DFT results

## MgZn5S4Se2 (space group P3m1)
DFT (r2SCAN) results
lattice constant a: 3.898 Å
lattice constant c: 19.24 Å
theoretical density: 4.180 g cm⁻³
nearest-neighbor distance averaged over all atoms: 2.369 Å
shortest Se–neighbor distance in the first coordination shell: 2.420 Å
longest Se bond length in the first coordination shell: 2.482 Å

## MoW₂N₃ (space group R32, no. 155)
HSE12s results
mean density of states in a window of roughly ±0.2 eV centred on EF: 0.429 states/eV per atom
polycrystalline shear modulus in the Voigt-Reuss-Hill approximation: 205.1 GPa
modulus of elasticity (Hill average): 530.6 GPa
elastic stiffness coefficient c11: 733.8 GPa
elastic stiffness coefficient c12: 209.2 GPa
elastic stiffness coefficient c13: 294.6 GPa

## HgInSbS (space group Cm)
TPSS results
theoretical VBM–CBM gap: 0.0 eV

## rutile titanium dioxide (space group P4₂/mnm, no. 136)
DFT (r2SCAN) results
relative permittivity εr (electronic contribution, averaged over directions): 6.994
long-wavelength index of refraction (isotropic average): 2.645
extraordinary minus ordinary refractive index: 0.229
experiment: electronic permittivity 7.37 (rutile, weighted mean over directions), refractive index 2.903 (rutile, at 589 nm, higher of two principal indices), size of the birefringence 0.287 (rutile, visible)